First-principles data

* Ca4CoSn8 [#25]: r2SCAN Im ε_inter at ħω = 0.5 eV 99, Im ε_inter at ħω = 0.75 eV 74, Im ε_inter at ħω = 1 eV 49, Im ε_inter at ħω = 1.25 eV 42, Im ε_inter at ħω = 1.5 eV 27, Im ε_inter at ħω = 2 eV 14
* Ta3V8Al [R3m]: r2SCAN Im ε_inter at ħω = 0.5 eV 94, Im ε_inter at ħω = 0.75 eV 64, Im ε_inter at ħω = 1 eV 46, Im ε_inter at ħω = 1.25 eV 35, Im ε_inter at ħω = 1.5 eV 29, Im ε_inter at ħω = 2 eV 31
* ScRuPdIn [F-43m]: r2SCAN Im ε_inter at ħω = 3 eV 15, Im ε_inter at ħω = 5 eV 8.4
* As2Pd6Sr [#123]: r2SCAN Im ε_inter at ħω = 3 eV 8.3, Im ε_inter at ħω = 5 eV 4.3
* InNiZnZr [#216]: r2SCAN Im ε_inter at ħω = 0.5 eV 0.44, Im ε_inter at ħω = 0.75 eV 2.1, Im ε_inter at ħω = 1 eV 14, Im ε_inter at ħω = 1.25 eV 25, Im ε_inter at ħω = 1.5 eV 27, Im ε_inter at ħω = 2 eV 14
* Au3GaSr2 [#69]: r2SCAN Im ε_inter at ħω = 0.5 eV 58, Im ε_inter at ħω = 0.75 eV 27, Im ε_inter at ħω = 1 eV 19, Im ε_inter at ħω = 1.25 eV 12, Im ε_inter at ħω = 1.5 eV 13, Im ε_inter at ħω = 2 eV 13
* W2Cr [Cmcm]: r2SCAN Im ε_inter at ħω = 0.5 eV 68, Im ε_inter at ħω = 0.75 eV 48, Im ε_inter at ħω = 1 eV 36, Im ε_inter at ħω = 1.25 eV 32, Im ε_inter at ħω = 1.5 eV 34, Im ε_inter at ħω = 2 eV 28
* Ge2PtRh3 [#26]: r2SCAN Im ε_inter at ħω = 3 eV 13, Im ε_inter at ħω = 5 eV 8.7
* Mg4HfIn5 [P4/mmm]: r2SCAN Im ε_inter at ħω = 3 eV 16, Im ε_inter at ħω = 5 eV 2.6
* GaMg14Si [#187]: r2SCAN Im ε_inter at ħω = 0.5 eV 166, Im ε_inter at ħω = 0.75 eV 104, Im ε_inter at ħω = 1 eV 76, Im ε_inter at ħω = 1.25 eV 53, Im ε_inter at ħω = 1.5 eV 42, Im ε_inter at ħω = 2 eV 17
* Mg4AuIn2 [I4/mmm]: r2SCAN Im ε_inter at ħω = 3 eV 8.3, Im ε_inter at ħω = 5 eV 1.8
* GaInLi2Mg2Rh2 [#115]: r2SCAN Im ε_inter at ħω = 0.5 eV 48, Im ε_inter at ħω = 0.75 eV 25, Im ε_inter at ħω = 1 eV 21, Im ε_inter at ħω = 1.25 eV 14, Im ε_inter at ħω = 1.5 eV 7.8, Im ε_inter at ħω = 2 eV 9.8
* BCa2Rh6 [#225]: r2SCAN Im ε_inter at ħω = 0.5 eV 71, Im ε_inter at ħω = 0.75 eV 54, Im ε_inter at ħω = 1 eV 61, Im ε_inter at ħω = 1.25 eV 55, Im ε_inter at ħω = 1.5 eV 29, Im ε_inter at ħω = 2 eV 14
* AsHf3Mo3P2 [#189]: r2SCAN Im ε_inter at ħω = 0.5 eV 28, Im ε_inter at ħω = 0.75 eV 25, Im ε_inter at ħω = 1 eV 18, Im ε_inter at ħω = 1.25 eV 16, Im ε_inter at ħω = 1.5 eV 16, Im ε_inter at ħω = 2 eV 25
* CoPtRh4 [#123]: r2SCAN Im ε_inter at ħω = 3 eV 16, Im ε_inter at ħω = 5 eV 4.5
* AuNb5Rh4 [#123]: r2SCAN Im ε_inter at ħω = 0.5 eV 100, Im ε_inter at ħω = 0.75 eV 47, Im ε_inter at ħω = 1 eV 37, Im ε_inter at ħω = 1.25 eV 28, Im ε_inter at ħω = 1.5 eV 27, Im ε_inter at ħω = 2 eV 31